According to r²SCAN+rVV10, the etch step (*O)2SiF2 + HCl(g) → (*O)SiClF2 + *OH (HCl breaking the Si-O back bond; once the site has reacted with 1 HF) on α-quartz SiO2(10-10) with 7.6 vicinal silanols per nm² (1.31 nm² cell) (remark: so low a frequency is only rough) has a lower bound on the transition state's imaginary frequency of 108 cm-1.